TiCu3 (Pmmn), (001) surface, ending in 2 Cu over Cu / r2SCAN / surface energy σ: 1.93 J m⁻²